Calculations on a RbScAl4CTeSe5(1 0 0) slab (Cm) with r2SCAN+rVV10 (remark: may be polar) yield an E_surf of 0.7 J m⁻².

Calculations on Zr2TiGeO8 (I-42m) with DFT-HSE06 yield a calculated electronic band gap of 4.0 eV.